At the SevenNet-l3i5 (machine-learned potential) level, CsK2Al3Bi3H3 (R3) shows a speed of sound (shear waves, polycrystal) of 1.284 km/s and a Debye temperature ΘD from the average sound velocity of 139.9 K. At the EAM (force field) level, AuAgNi₈ (P2/m) shows a speed of sound (shear waves, polycrystal) of 2.128 km/s and a Debye temperature ΘD from the average sound velocity of 307.3 K.